Calculated properties

Formula & Symmetry & System & Functional & Remark & Workfunction [eV] \\
\hline
Ta$_4$NbC$_5$ & No. 87 & (0 0 1) surface, thickness t = 8.9 Å & DFT-PBEsol & - & 3.58 \\
Hf5In & P-62m & (10-10) surface, 9.4 Å film & r²SCAN+D3(BJ) & - & 3.22 \\
TiTaNbMo6 & Fmm2 & (010) surface, 13.3 Å film & DFT-PBEsol & - & 4.69 \\
Zr$_6$AuAg & No. 139 & (1 0 0) surface, thickness t = 6.7 Å & DFT (r2SCAN) & - & 3.83 \\
Cu$_5$Ge & No. 12 & (1 0 0) surface, thickness t = 7.6 Å & DFT (LDA) & - & 4.58 \\
Hf4NiGe4 & C2/m & (110) surface, 13.8 Å film & DFT-PBEsol & - & 4.53 \\
CoPtSe$_4$ & - & neutral selenium on the cobalt site (SeCo) in a sheet, 36-site supercell & DFT (r2SCAN) & - & 5.63 \\
RhAsP & P21 & (001) surface, 13.7 Å film & HSE12 & doubtful & 5.13 \\
Ti$_3$Ru & No. 63 & (0 1 0) surface, thickness t = 13.3 Å & DFT (r2SCAN) & - & 4.17 \\
Ag$_7$Cu$_3$ & No. 123 & (1 0 1) surface, thickness t = 8.5 Å & DFT (r2SCAN) & - & 4.21 \\
Pd$_2$CuIn & No. 156 & (11-20) surface, thickness t = 7.3 Å & HISS & - & 4.40 \\
Sc$_5$Bi & No. 65 & (1 0 0) surface, thickness t = 8.9 Å & r²SCAN+SOC & - & 3.13 \\
LaRuIrGa$_2$ & No. 119 & (1 0 0) surface, thickness t = 4.4 Å & DFT (r2SCAN) & - & 3.95 \\
MgTi$_4$N$_5$ & No. 71 & (0 0 1) surface, thickness t = 7.5 Å & r²SCAN+rVV10 & - & 3.21 \\
Mg6Ir2Rh & - & (0001) film, about 8 Å thick (on the ordered crystal's own axes), with Ag for the outermost Mg & HISS & - & 4.15 \\
MoPt$_5$Cu$_4$ & No. 123 & (1 1 0) surface, thickness t = 7.8 Å & vdW-DF2 & - & 5.44 \\
BaCaZn & - & thin (100)-oriented layer, thickness: approx. 14 Å, indexing: ordered cell, substitution: Cd for outermost Ca & DFT (LDA) & - & 1.82 \\
VW2CN2 & P-6m2 & (11-20) surface, 5.7 Å film & optB88-vdW & - & 4.42 \\
HfTi$_3$Si$_4$ & No. 26 & (0 1 0) surface, thickness t = 10.1 Å & hybrid DFT (HSE06) & - & 4.00 \\
CuSbSe & No. 62 & (0 1 0) surface, thickness t = 8.2 Å & TASK & - & 4.84 \\
Cr$_2$Rh$_2$C & No. 166 & (10-11) surface, thickness t = 9.3 Å & DFT (r2SCAN) & doubtful & 4.53 \\
Ir$_2$InGa & No. 123 & (1 1 0) surface, thickness t = 10.5 Å & r²SCAN+SOC & - & 4.85 \\
NbMnRuIr & F-43m & (110) surface, 6.5 Å film & hybrid DFT (HSE06) & - & 4.63 \\
W$_2$Ga$_2$Al$_7$ & No. 12 & (0 1 0) surface, thickness t = 12.2 Å & r²SCAN+SOC & - & 4.08 \\
WPtNi$_2$ & No. 119 & (1 0 0) surface, thickness t = 5.5 Å & vdW-DF3-opt1 & - & 5.23 \\
CoCu$_3$Al$_6$ & No. 156 & (11-20) surface, thickness t = 6.1 Å & HISS & - & 4.64 \\
Ca3FeN3 & Cmcm & (001) surface, 5.0 Å film & DFT (r2SCAN) & - & 2.84 \\
PdAg & No. 187 & (11-20) surface, thickness t = 5.6 Å & DFT-PBEsol & - & 4.78 \\
BaZn$_2$Sb$_2$ & No. 129 & (1 0 0) surface, thickness t = 7.6 Å & DFT (r2SCAN) & - & 3.69 \\
Ta$_3$WMo$_2$ & No. 65 & (1 0 0) surface, thickness t = 9.2 Å & DFT (r2SCAN) & - & 4.78 \\
Ti$_6$Ta$_2$Mo & No. 147 & (11-20) surface, thickness t = 7.8 Å & hybrid DFT (HSE06) & - & 3.57 \\
Mg$_4$AgCu & No. 97 & (1 0 0) surface, thickness t = 16.2 Å & DFT (LDA) & - & 3.70 \\